Calculated properties

GdGa2 (space group P6/mmm), (11-20) surface, 6.3 Å film
functional: DFT (PBEsol)
mean NN distance: 2.696 Å
extent of the slab's atomic coordinates along the surface normal: 4.482 Å
shortest nearest-neighbor distance: 2.487 Å

MnFeB$_{3}$ (space group #63), (001) slab, 10.3 Å thick film
functional: r2SCAN+rVV10
electronic density of states near the Fermi level (within about 0.2 eV): 0.341 states/eV per atom
spin polarization P close to the Fermi level: -27.43 %
largest local spin magnetic moment μ$_{spin}$: 2.963 Bohr magnetons

Ca$_{2}$AuGa (space group #123), (110) slab, 10.1 Å thick film
functional: r2SCAN meta-GGA
WF: 2.96 eV

Pb$_{4}$SSe$_{3}$ (space group #12), (010) slab, 4.3 Å thick film
functional: PET-MAD-S 1.6 (machine-learned potential)
surface formation energy: 0.22 J m-2

Cu$_{2}$Al (space group #164), (11$\bar{2}$0) slab, 8.2 Å thick film
functional: DFT (PBEsol)
WF: 4.70 eV

Ti$_{3}$Al$_{7}$ (space group #12), (110) slab, 3.7 Å thick film
functional: SCAN+rVV10
electronic density of states near the Fermi level (within about 0.2 eV): 0.677 states/eV per atom

MgAg$_{3}$Zn$_{3}$ (space group #176)
functional: HSE06 hybrid DFT
electronic density of states near the Fermi level (within about 0.4 eV): 0.220 states/eV per atom

Cs2SrCdAs2 (space group P-4m2), Ge substituting for As, 1 in 16
functional: r2SCANh
calculated max. energy gap near E$_{F}$: 1.210 eV
calculated E$_{LUMO}$ − E$_{HOMO}$: 1.210 eV
net spin magnetic moment per cell: 1 Bohr magnetons
largest local spin magnetic moment μ$_{spin}$: 0.504 Bohr magnetons

Zn$_{3}$Ga$_{2}$Se$_{6}$ (space group #146), S$_{\mathrm{Se}}$ (site 1 of 4), 1/18 substitution
functional: HSE06 hybrid DFT
calculated max. energy gap near E$_{F}$: 2.276 eV
calculated E$_{LUMO}$ − E$_{HOMO}$: 2.276 eV

SrMgAl4 (space group P6/mmm), (10-10) surface, 16.1 Å film
functional: r2SCAN+SOC
WF: 4.08 eV

BiSbSeTe$_{2}$ (space group #166), two-dimensional structure, 1 monolayer
functional: MS0
average electron effective mass: 0.10 m_e

RaSrS$_{2}$ (space group #166), P$_{\mathrm{S}}$, 1/14 substitution
functional: r2SCAN meta-GGA
net spin magnetic moment per cell: 0.998 Bohr magnetons
largest local spin magnetic moment μ$_{spin}$: 0.324 Bohr magnetons

Zr$_{3}$Ir$_{2}$PdAl$_{3}$ (space group #189)
functional: DFT (PBEsol)
volume per atom: 17.1 Å³ per atom

Co3SiGe2 (space group P-3m1)
functional: PET-OMat-S (machine-learned potential)
volume per atom: 12.0 Å³ per atom

LaPt2Zn3 (space group P6/mmm), Ni substituting for Zn, 1 in 18
functional: HSE06 hybrid DFT
electronic density of states near the Fermi level (within about 0.4 eV): 0.351 states/eV per atom

Tl$_{2}$InBiBr$_{6}$ (space group #146), Zn$_{\mathrm{Tl}}$ (site 2 of 2), 1/8 substitution
functional: r2SCAN meta-GGA
calculated max. energy gap near E$_{F}$: 1.498 eV
calculated E$_{LUMO}$ − E$_{HOMO}$: 0.000 eV

Na2UO4 (space group Pbam), Mg substituting for Na, 1 in 8
functional: HSE06 hybrid DFT
calculated max. energy gap near E$_{F}$: 2.307 eV
calculated E$_{LUMO}$ − E$_{HOMO}$: 0.088 eV
net spin magnetic moment per cell: 1 Bohr magnetons
largest local spin magnetic moment μ$_{spin}$: 0.395 Bohr magnetons

NiBiTe (space group #31), Co$_{\mathrm{Ni}}$, 1/8 substitution
functional: HSE12s
electronic density of states near the Fermi level (within about 0.4 eV): 0.407 states/eV per atom

YMn4Al8 (space group I4/mmm), neutral Y-on-Al antisite (12-fold site), 26-atom cell
functional: DFT (PBEsol)
electronic density of states near the Fermi level (within about 0.4 eV): 0.725 states/eV per atom

Fe$_{8}$Zn (space group #139)
functional: PET-OMat-S (machine-learned potential)
bulk modulus K: 118 GPa

L12 VCo$_{3}$, Nb$_{\mathrm{V}}$, 1/8 substitution
functional: optB88-vdW
electronic density of states near the Fermi level (within about 0.4 eV): 1.008 states/eV per atom

Y$_{4}$Ru$_{3}$In (space group #123), Ga$_{\mathrm{In}}$, 1/4 substitution
functional: r2SCAN meta-GGA
lattice parameter a: 4.873 Å
lattice parameter c: 7.074 Å
⟨d$_{NN}$⟩ (dopant site, 14-fold coordination): 3.224 Å
volumetric strain based on volume per atom: -1.015 %

VAgAl2 (space group P4/mmm), neutral Ag-on-V antisite, 32-atom cell
functional: OFR2
electronic density of states near the Fermi level (within about 0.4 eV): 0.430 states/eV per atom

InGa3AsSb3 (space group R3m), (11-20) surface, 8.6 Å film
functional: DFT (PBEsol)
calculated band gap: 0.72 eV

MnP-type tungsten monophosphide, Pb$_{\mathrm{W}}$, 1/16 substitution
functional: HSE06 hybrid DFT
electronic density of states near the Fermi level (within about 0.4 eV): 0.373 states/eV per atom

La$_{2}$Pd$_{3}$AuSb$_{4}$ (space group #115)
functional: HSE12s
electronic density of states near the Fermi level (within about 0.4 eV): 0.301 states/eV per atom

GaAlNP (space group #115), Pb$_{\mathrm{Al}}$, 1/8 substitution
functional: r2SCAN meta-GGA
lattice parameter a: 3.543 Å
lattice parameter c: 9.934 Å
⟨d$_{NN}$⟩ (dopant site, 2-fold coordination): 2.348 Å
volumetric strain based on volume per atom: 3.074 %

V3PO7, (11-20) film, about 8 Å thick (on the ordered crystal's own axes)
functional: PBEsol+U
largest local spin magnetic moment μ$_{spin}$: 2.097 Bohr magnetons

Ba$_{2}$CaAu (space group #123), Zn$_{\mathrm{Au}}$, 1/8 substitution
functional: HSE06 hybrid DFT
substitution energy: 1.07 eV

LaBi3, (100) film, about 9 Å thick ({110} on the underlying tetragonal axes), with Mg for the outermost Bi
functional: DFT (PBEsol)
electronic density of states near the Fermi level (within about 0.2 eV): 0.604 states/eV per atom

SrZrPt2, (110) film, about 10 Å thick (on the ordered crystal's own axes), with La for the outermost Sr
functional: DFT (PBEsol)
mean NN distance: 2.788 Å
out-of-plane distance between the outermost atoms: 7.473 Å
nearest-neighbor distance between a substituted site and the rest of the film: 3.235 Å

CaCdI$_{4}$ (space group #12)
functional: r2SCAN+D3(BJ)+SOC
remark: doubtful
average electron effective mass: 0.60 m_e